Calculated properties

Within r2SCAN, AlBiO3 [P-3m1] is found to have a calculated band gap of 1.91 eV. Within r2SCAN+D3(BJ), 1T-NbSe₂ [#164] (+1.2% strain applied along the [11-20] axis) is found to have a density of states within about 0.2 eV of the Fermi level of 0.609 states/eV per atom, a mean Fermi velocity of 4.487 10⁵ m/s, an energy relative to the unstrained cell of 1.185 meV/atom and a uniaxial stress, positive in tension of 1.435 GPa. Within PET-MAD-S 1.6 (machine-learned potential), Y₂ScInAs₄ (yttrium scandium indium arsenide) [#119] is found to have a bulk modulus of 74 GPa. Within OFR2, Ti₅Mo₂ intermetallic [#139] is found to have a density of states within about 0.2 eV of the Fermi level of 1.590 states/eV per atom.